Within r2SCAN+D3(BJ), BiAsTe (C2/m) (at 1 GPa) is found to have a lattice constant a of 5.983 Å, a lattice constant b of 5.891 Å, a lattice constant c of 10.43 Å, a density of 7.434 g/cm³, a mean distance to the nearest neighbour of 2.730 Å and a mean distance from the Te site to its 4 nearest neighbours of 3.077 Å. Within r²SCAN, Ti2NiAu (P4mm) is found to have a lattice constant a of 3.165 Å, a lattice constant c of 6.026 Å, a density of 9.665 g/cm³ and a mean distance to the nearest neighbour of 2.620 Å.